DFT results

Compound  Space group  System  Theory  Remark  Result
(112) AgCuHgGeTe₄ surface  No. 82  top layer AgCuHgGe, then Te  r2SCAN+rVV10  -  work function Φ 4.5 eV
(211) Zr₂Co surface  No. 140  top layer Co, then Zr  r2SCAN  -  work function Φ 3.9 eV
Ag2HgSnTe2S2  C2  La on Hg's site  r2SCAN+rVV10 with HSE06 band edges  -  charge-state transition level (0/+) referenced to the VBM 0.65 eV; charge-state transition level (0/+) under the CBM 0.01 eV
Ca2Bi  I4/mmm  (001) surface, ending in Ca over Bi  r2SCAN+rVV10  -  half the trace of the surface stress tensor (tensile positive) 0.8 N/m
Cd₂SnGeP₄  No. 82  Sn-site vanadium  HSE06  -  charge-state transition level (−/0) referenced to the VBM 0.44 eV; charge-state transition level (−/0) under the CBM 0.96 eV
ZnSc2S4  Fd-3m  V on Zn's site  HSE06  -  charge-state transition level (0/+) referenced to the VBM 1.43 eV; charge-state transition level (0/+) under the CBM 0.14 eV
rock-salt YS  Fm-3m  (110) surface, ending in half a plane of YS over YS  r2SCAN  -  shift of the outer Y atoms toward the vacuum, relative to the slab midplane -0.31 Å; shift of the outer S atoms toward the vacuum, relative to the slab midplane 0.07 Å
HfTiO4  P-1  Ce on Hf's site  r2SCAN with HSE06 band edges  further charges may be stable  charge-state transition level (0/2+) referenced to the VBM 0.53 eV; charge-state transition level (0/2+) under the CBM 4.39 eV; charge-state transition level (−/0) referenced to the VBM 3.49 eV; charge-state transition level (−/0) under the CBM 1.43 eV
(0001) Ti₄InGaN₂ surface  No. 187  top layer half a plane of In, then Ti  r2SCAN  -  shift of the outer In atoms toward the vacuum, relative to the slab midplane -0.03 Å
trinickel boride  No. 62  dilute Al solute  r2SCAN  it replaces Ni  solution energy referenced to the solute chemical potential at saturation 0.76 eV; change in volume on solute incorporation 2.6 Å³ per solute atom
(101) Y₄HfN₅ surface  No. 79  top layer half a plane of N, then Y and N and, on the other side, top layer half a plane of N, then Y, N, Y and N  r2SCAN  -  mean surface energy γ 2.00 J/m²; mean direction-averaged surface stress (tensile positive) 0.3 N/m
(001) Cu₂CdSiTeSe₃ surface  No. 8  top layer half a plane of Cu, then Te, from the bulk band edges  HSE06  -  electron affinity (EA) 3.6 eV
beta-yttrium(III) borohydride  -  interstitial H (Hᵢ)  r2SCAN with HSE06 band edges  further charges may be stable  zero-phonon line for hole capture in charge state -1 4.53 eV; Franck–Condon relaxation energy on hole trapping by the -1 charge state 0.95 eV; average phonon energy ⟨ħω⟩ for hole trapping at a defect of charge -1 148 meV; classical barrier for nonradiative hole capture in charge state -1 3.38 eV; emission peak energy for radiative hole capture in charge state -1 3.58 eV; emission linewidth at room temperature for hole capture by the -1 charge state 0.88 eV
BiSb₃Te₆  No. 166  vacancy on the Bi sublattice (VBi), in the growth environment that most promotes this defect  r2SCAN+rVV10 with HSE06 band edges  -  defect formation energy with EF halfway between the VBM and CBM 0.10 eV
NbSiAs  No. 129  dilute V solute  r2SCAN  it replaces Nb  solution energy referenced to the solute chemical potential at saturation 0.26 eV; change in volume on solute incorporation -5.2 Å³ per solute atom
ordered In₀.₅Ga₀.₅As  -  Na interstitial migration, ordered zinc-blende, 1+ charge state  HSE06  -  migration barrier in the (0 0 1) plane 0.81 eV
BaAu₂P₄  No. 70  self-trapped hole  r2SCAN  no self-trapped carrier was found  polaron binding energy 0.00 eV
(101̄0) yttrium dioxymonocyanamide surface  No. 194  top layer half a plane of CN₂, then YO  r2SCAN  -  surface energy σ 0.9 J/m²
V₅Ge₃  No. 140  dilute Ge-site B (B_Ge)  r2SCAN  with a chemical potential of -0.61 eV for the replaced atom  heat of solution with respect to the pure elemental solute -0.81 eV
(001) TaIrSi surface  No. 62  top layer Ta, then Si  r2SCAN  -  half the trace of the surface stress tensor (tensile positive) 4.0 N/m
(101) Ni₄PdAlP surface  No. 123  top layer half a plane of Pd, then Ni  r2SCAN  -  shift of the outer Pd atoms toward the vacuum, relative to the slab midplane -0.08 Å
(103) CaFe₂P₂ surface  No. 139  top layer Fe, then P  r2SCAN  -  work function Φ 3.7 eV
germanium  -  O-Sb pair (Oᵢ–Sb_Ge)  HSE06  -  μ_spin(q = +1) 0 μ_B
(010) Ba₅Nb₂O₁₀ surface  No. 36  top layer O, then 2 Ba and O, from the bulk band edges  HSE06  -  electron affinity (EA) 0.2 eV
(011̄5) Sr₃Cr₂O₈ surface  No. 166  top layer O, then 2 O  r2SCAN  -  work function Φ 4.0 eV
(110) NaCl-type sodium bromide surface  -  top layer half a plane of NaBr, then NaBr, from the bulk band edges  r2SCAN+rVV10  -  IP 6.6 eV
(101) MgBeSi₂P₄ surface  No. 82  top layer half a plane of Mg, then P and Be, from the bulk band edges  HSE06  -  IP 5.5 eV
iron sulfarsenide  No. 14  S-site P (PS), in the growth environment that most promotes this defect  r2SCAN with HSE06 band edges  -  formation energy at the VBM for charge state 0 0.44 eV; formation energy at the VBM for charge state -1 0.99 eV
aluminum nitride  -  Hf-Ca pair (HfAl–CaAl)  HSE06  shallow levels aren't counted  max. stable charge state 2 e; most negative stable charge state -1 e
Sc₅Ge₃  No. 193  dilute P solute  r2SCAN  it replaces Ge; with a chemical potential of -2.45 eV for the replaced atom  heat of solution with respect to the pure elemental solute -3.44 eV
NbSbO₄  No. 33  interstitial H (Hᵢ)  r2SCAN with HSE06 band edges  -  charge-state transition level (−/+) referenced to the VBM 2.99 eV; charge-state transition level (−/+) under the CBM 0.73 eV
(011) NaCuZr₂F₁₁ surface  No. 2  top layer half a plane of F, then 2 F, from the bulk band edges  HSE06  -  IP 9.9 eV